With hybrid DFT (HSE06), we obtain for Mn_i in paratellurite (tellurium(IV) oxide) (remark: this charge state isn't settled) a r_min(Mn–O), charge state q = +4 of 1.75 Å, a r_min(Mn–O), charge state q = +3 of 1.84 Å, a r_min(Mn–O), charge state q = +2 of 2.03 Å, a r_min(Mn–O), charge state q = -1 of 1.84 Å and a r_min(Mn–O), charge state q = -2 of 1.96 Å.